Calculated properties

| Formula | Space group | Case | Functional | Remark | Result |
|---|---|---|---|---|---|
| zinc-blende GaP | F-43m | Cu_Ga defect, charge 0, spin 1, about C3v symmetry, nucleus: P with 4 Ga at 2.36 to 2.38 Å, 5.92 Å from the atom with the most spin, mean of 6 alike | PBEsol on HSE06 geometries | sensitive to the k-mesh; the isotropic part lacks core polarization; in a test radical the isotropic part was over 25% off the all-electron value | A_iso(³¹P) 10.3 MHz; axial hyperfine parameter b of phosphorus-31 (with A∥ = a + 2b) 7.08 MHz |
| Ir at the Σ17 (530)[001] symmetric tilt grain boundary in bcc Mo | - | substituting for Mo 1.9 Å from the boundary plane, one solute atom per 0.87 nm² | DFT (r2SCAN) | this method missed its lab check | segregation energy relative to a substitutional site in bulk Mo (negative = favorable segregation) -0.71 eV |
| an O vacancy near the interface of SiO2 on the polar faces of Al0.25Ga0.75N | - | 1.0 Å into the amorphous SiO2 from interface 1, the metal face, (0001), of Al0.25Ga0.75N against SiO2, at a site bonded to 1 Al + 1 Si, Fermi level at the VBM of Al0.25Ga0.75N, against O2 molecules | HISS | one site in one model; not checked against measurements | ΔHf (q = +1) 3.74 eV; ΔHf (q = 0) 6.10 eV; ΔHf (q = -2) 15.04 eV |
| decomposition of SiH2I2* to SiHI2* + H* over silicon-terminated NbSi2(10-12) with preadsorbed iodine (5.2 atoms/nm²) | - | 1.53 nm² cell | r2SCAN+rVV10//rev-vdW-DF2 | not checked against measurements; the surface itself rearranges | reaction energy E_rxn, non-interacting separate adsorbates -0.17 eV |
| amorphous InGaZnO4 | - | In atom (bonded to 6 O and 1 H; to 6 O without the defect; 2.25 Å from the defect) at an O vacancy with one H 2.3 Å away (charge +1; as H on metal; the missing O was bonded to 1 In, 1 Ga and 2 Zn; the metals nearest to the vacant site are Ga at 2.0 Å, Zn at 2.2 Å, Zn at 2.4 Å, In at 3.0 Å and Ga at 3.1 Å) | DFT (r2SCAN) | not checked against measurements; a learned potential made the glass; without the cell's charged background, about 0.2 eV higher per unit of positive charge; with the core hole its sign may differ | initial-state chemical shift of the In 1s binding energy from its mean in the defect-free film 0.23 eV; initial-state In 1s core-level binding energy shift relative to the same atom in the defect-free structure 0.20 eV |
| SiH3Cl/monoclinic ZrO2(-111) adsorption system, bare surface | - | coverage 0.75 per nm², intact | r2SCAN+rVV10 | at best metastable, as a reacted form is lower in r2SCAN+rVV10 | surface preparation energy (distortion to the adsorption geometry) 1.12 eV; adsorbate strain energy (distortion/interaction analysis) 2.49 eV; interaction energy between the deformed adsorbate and the deformed surface -4.68 eV; ΔEc,nl on adsorption (nonlocal dispersion term) -0.35 eV; ZPE change on adsorption 0.05 eV; highest harmonic wavenumber of the adsorbate 2159 1/cm |
| Bi on Zr's site in amorphous Ru50Zr50 | - | mean over sites | RPBE on r2SCAN geometries | the same calculation in r2SCAN missed its lab check; a learned potential made the glass; only 1 site gave a value; sites were chosen for an easy hop of the host's atom | vacancy-assisted diffusion activation energy measured from the Zr self-diffusion value (difference of migration barriers, less the binding to the vacancy) -0.41 eV |
| Ir | Fm-3m | (111) cleavage through a layer of substitutional Ta on Ir sites, 3.91 Ta per nm² or 1 per 4 primitive cells of the plane, neutral cell, cut between atomic planes 2.22 Å apart | DFT (r2SCAN) | not checked against measurements | relaxed work of separation W_sep (both surfaces combined) 5.26 J/m² |
| the reaction AlH3(N(CH3)3)* → AlH3* + N(CH3)3* on Al/Sc-terminated Al3Sc(111) precovered with 2.5 Me-amd per nm² | - | 2.03 nm² cell, Me-amd: N,N'-dimethylacetamidinate | harmonic transition-state theory on RPBE//rev-vdW-DF2 | the layer rearranges into a higher form than its reference, and a lower one may exist; it may split as it lands; only an estimate, as no saddle converged; may be too fast, as any rise to the separated fragments isn't counted; the reactant is unbound in this method, so this means little | decadic logarithm of the forward rate coefficient in s⁻¹ at 200 °C 12.2; decadic logarithm of the forward rate coefficient in s⁻¹ at 300 °C 12.5; decadic logarithm of the forward rate coefficient in s⁻¹ at 400 °C 12.7 |
| clean diamond C(100)(2×1), symmetric-dimer reconstruction | - | N atom (in C4H12NSi; bonded to 2 C and Si) of reacted SiMe3(NMe2) (split into C4H12NSi (on C) and CH3 (on C)), coverage 0.99 per nm² | PBEsol ΔSCF on r2SCAN+rVV10 geometries | its lab check passed, but had no case like this; other products may be lower | EB(N 1s) (adsorbate-free surface E_vac = 0, calibrated to one experimental line) 404.25 eV |
| the aqueous cleavage of the Si-O bond of Si(OH)3-OSi(CH3)3 (a cluster model of a silylated oxide or low-k film) by acid hydrolysis with H3O⁺ | - | 3 further explicit waters, etchant at 1 mol/L, associative path | PBE0-D3(BJ)/SMD//B3LYP-D4 | this method missed its lab check; the change with temperature is unreliable; probably too high, as the hydronium must stay beside the bond | common logarithm of the transition-state theory (TST) rate per bond per second in 1 molar etchant at 80 °C -2.3; common logarithm of the transition-state theory (TST) rate per bond per second in 1 molar etchant at 160 °C -1.5 |
| amorphous 3:1:2 indium-gallium-zinc oxide | - | In atom (bonded to 6 O; 3.53 Å from the defect) at an O vacancy with one H 2.8 Å away (charge -1; as H on metal; the missing O was bonded to 1 In, 1 Ga and 2 Zn; the metals nearest to the vacant site are Ga at 1.5 Å, In at 1.8 Å, Zn at 2.7 Å, Zn at 2.9 Å and Zn at 3.0 Å) | LAK on r2SCAN geometries | such values missed their lab check, which had only other elements; a learned potential made the glass; it may ionize in a larger cell; metals trap two of the electrons, and in HSE06 such forms are almost never as stable as charge +1 | quadrupole coupling constant C_Q of ¹¹⁵In -180 MHz |
| amorphous Ga-Zn-O with Ga:Zn = 1:1 | - | O atom (of those within 4 Å) whose 1s level changes most at an O vacancy (charge +2) | HSE06 on r2SCAN geometries | such values missed their lab check; a learned potential made the glass; most sites include a lasting rearrangement of the glass | average absolute quadrupolar coupling constant C_Q of O-17, 5 sites bonded to 3 Ga 5.96 MHz; ¹⁷O C_Q magnitude (mean of the 5 sites with 3 Ga and 1 Zn neighbors) 2.94 MHz; ¹⁷O C_Q magnitude (mean of the 7 sites with 1 Ga and 2 Zn neighbors) 4.92 MHz |
| AlRh | Pm-3m | Fe dissolved, rich limits set by the pure elements or spontaneous vacancies, ignoring other compounds | RPBE on r2SCAN geometries | the same calculation in r2SCAN missed its lab check; this route is in doubt | equilibrium activation energy for diffusion by the Rh vacancy mechanism, relative to its most stable site (Rh-rich limit) 6.34 eV; equilibrium activation energy Q for diffusion via Rh vacancies in the Al-rich limit, measured from its lowest-energy site 3.50 eV |
| sapphire (Al2O3) | - | nearest-neighbor Mg_Al–N_O pair, charge 0, spin 1, about C1 symmetry, nucleus: Al with 5 O at 1.80 to 1.94 Å and 1 N at 2.25 Å, 2.25 Å from the atom with the most spin | PBEsol on HSE06 geometries | the isotropic part lacks core polarization | a_iso(²⁷Al) -5.65 MHz; b(²⁷Al) = (A∥ − A_iso)/2 2.04 MHz |
| V_O with added F near the a-ZrO2/a-Al2O3 interface | - | 1.8 Å into the amorphous ZrO2 from interface 1 | hybrid DFT (HSE06) | one site in one model; not checked against measurements | binding energy Eb referenced to an isolated F atom, positive for a bound state, with the defect charge unchanged at +1 6.33 eV; F binding energy with EF at the conduction band edge of a-ZrO2 (free-atom reference, positive = bound) 5.82 eV |
| hafnon (HfSiO4) | - | nearest-neighbor N_O–H_i pair, in its lowest form at each charge | hybrid DFT (HSE06) | not checked against measurements | lowest eigenvalue of the elastic dipole tensor in charge state 0 (positive for lattice expansion) 2.5 eV; second-largest principal component of the elastic dipole tensor for charge state 0 (positive if the defect expands the lattice) 4.0 eV; largest principal value of the elastic dipole tensor in charge state 0 (positive for lattice expansion) 7.1 eV |
| W substituting for Co at the coincidence interface of Si-terminated CoSi2(111) with Ta-terminated WC-type TaN(0001) | - | one solute atom per 0.86 nm², matched at 7:12 surface cells, rotated by 10.9°, TaN strained by -2.2% and -2.2% | RPBE | the same calculation in r2SCAN missed its lab check; an idealized interface, with no sites tried inside the TaN; the conductor would break within itself first | change in Griffith work of interfacial separation per solute atom (Rice-Wang, negative if embrittling), solute on the CoSi2 fracture surface 1.15 eV |
| amorphous Ga-Zn-O with Ga:Zn = 1:5 | - | Zn atom (bonded to 4 O; 3.53 Å from the defect) at an O vacancy holding two H (charge +2; as one H on metal and a hydroxyl; the missing O was bonded to 1 Ga and 3 Zn; nearest metals Ga at 1.7 Å, Zn at 2.1 Å, Zn at 2.1 Å, Zn at 2.3 Å and Zn at 3.4 Å) | DFT (r2SCAN) | not checked against measurements; a learned potential made the glass; without the cell's charged background, about 0.2 eV higher per unit of positive charge; with the core hole its sign may differ | initial-state chemical shift of the Zn 1s binding energy from its mean in the defect-free film 0.21 eV; initial-state Zn 1s core-level binding energy shift relative to the same atom in the defect-free structure 0.04 eV |
| 2H-MoS2 (P63/mmc) with Te on 2.08% of the S sites (7.7×10²⁰ cm⁻³) | - | bulk layered crystal, periodic array of neutral dopants, at the undoped r2SCAN+rVV10 lattice, no spin-orbit coupling | TASK on r2SCAN+rVV10 geometries | not checked against measurements | energy of the conduction valley at K relative to the valley between Γ and K (undoped host) -0.072 eV; change on doping in the energy of the conduction valley at K relative to the valley between Γ and K 0.055 eV |
| one adsorbed Na atom on the bare (110) surface of InP | - | - | r2SCAN+rVV10 | - | shortest interatomic distance to P at the equilibrium adsorption site (lowest in energy) 2.89 Å; adatom z coordinate at its ground-state site, with the clean surface's topmost atom at z = 0 1.19 Å; Bader partial charge at the energetically preferred site 0.84 e; Hirshfeld spin moment (absolute value) of the adsorbed atom at its global-minimum adsorption site 0.14 μB |
| SiO2(101) (α-cristobalite, 4.9 NH2/nm²) | - | reaction N-H* + WF6 → N-WF5* + HF (first ligand exchange), 1.63 nm² cell | r2SCAN+rVV10 | not checked against measurements; the surface is metastable, as it has a lower form | ΔE_ads of the pre-reaction complex (negative when bound) -0.93 eV; E_rxn (non-interacting reactants to non-interacting products) 0.31 eV; energy of the separated products relative to the separated reactants for the best site identified 0.17 eV; ΔE (separated reactants → adsorbed products, before desorption) -0.49 eV; gaseous product desorption energy 0.81 eV |
| 3C-SiC (F-43m) with S on 3.12% of the C sites (1.5×10²¹ cm⁻³) | - | periodic array of neutral dopants, at the undoped r2SCAN lattice, no spin-orbit coupling | HSE06 on r2SCAN geometries | not checked against measurements | rigid-band Fermi level above the CBM of the pristine host at the same electron density 0.983 eV; density of states at the Fermi energy for a rigid-band model of the pristine host with equal electron density 5.4e+21 per eV per cm³ |
| [Zn(NO3)2(H2O)4](aq) + NO3⁻(aq) ⇌ [Zn(NO3)3(H2O)3]⁻(aq) + H2O | - | ligand, in any protonation state: nitrate | r2SCAN-D4/SMD//B3LYP-D4 with 12 explicit outer waters | the same calculation in ωB97M-V/SMD missed its lab check; the method's mean absolute error on like measurements is 2.9 log units | log10 of the complex formation constant at 25 °C -0.8 |
| GaN, layered hexagonal, buckling suppressed by constraint, cation-site dopants Be (25%) and Hf (25%) | - | stress-free, one quasi-random Ga24Be12Hf12N48 cell | DFT (PBEsol) | not checked against measurements | unit-cell dimension a 3.319 Å; cell parameter c 4.669 Å |
| diamond cubic Si | Fd-3m | interstitial Ti, charge 0, spin 1, about C3v symmetry, nucleus: Ti with 10 Si at 2.43 to 2.78 Å, part of the defect and with the most spin | DD-PBE0 on HSE06 geometries | the ground state is unsure | ∫(ρ↑ − ρ↓) dV over the atom's Voronoi cell 0.991 electrons |
| RuTiP | P-62m | - | LAK | not checked against measurements; the lattice has imaginary phonons at 295 K in one or more functionals | total Fermi surface area, summed over both spins 19.9 Å⁻²; vF (Fermi-surface average) 2.19 ×10⁵ m/s; density of states at the Fermi level 1.03 states/(eV atom) |
| cubic In2O3 | - | Ir_In defect, on the In site with 6 O neighbours at a mean 2.18 Å, net spin 2 μB at charge +2 and 1 μB at charge +1 | DD-r2SCAN | the host also self-traps holes; such values missed their lab check | vertical photoluminescence energy for hole capture at charge +1 0.82 eV; vertical excitation energy from the VBM to the defect level, initial charge state +2 2.44 eV |
| cation-codoped polar orthorhombic Hf0.5Zr0.5O2 containing Sc (9.38% of cation sites) and P (9.38% of cation sites) | - | stress-free, one quasi-random Hf13Zr13Sc3P3O64 cell, single domain, axis 1 the long one and 3 along the polarization as counted from fluorite | hybrid DFT (HSE06) | not checked against measurements | C44 70 GPa; C55 44 GPa; C66 71 GPa |
| gaseous InMe2(SiMe3) | - | name: dimethyl(trimethylsilyl)indium | CCSD(T)//ωB97X-D3(BJ) | not checked against measurements | vertical IP 8.14 eV; AIE 7.30 eV; electron affinity (adiabatic) 0.52 eV; VDE (anion) 1.15 eV |
| amorphous In-Ga-O with In:Ga = 1:5 | - | Ga atom (bonded to 5 O; 2.34 Å from the defect) at interstitial H (charge -1; as H on metal; nearest metals Ga at 1.5 Å, In at 2.3 Å, Ga at 2.3 Å, Ga at 3.5 Å and Ga at 3.5 Å) | LAK on r2SCAN geometries | such values missed their lab check; a learned potential made the glass; usually not the lowest form at this charge; includes a lasting rearrangement of the glass | ⁷¹Ga quadrupolar coupling constant C_Q 14.7 MHz |
| polar orthorhombic (Pca21) HfO2 with Er on 6.25% of the cation sites and compensating vacancies on 1.56% of the O sites | - | (111) film at 0% biaxial strain, one quasi-random Hf30Er2O63 cell, uniform polarization reversal with the polar and spacer layers swapping roles | DFT (LDA) | the same calculation in r2SCAN+rVV10 missed its lab check; real films switch at far lower fields | intrinsic switching field from the maximum slope of the energy path, forward 14.1 MV/cm; ideal coercive field from the steepest point of the switching energy profile, backward 11.6 MV/cm |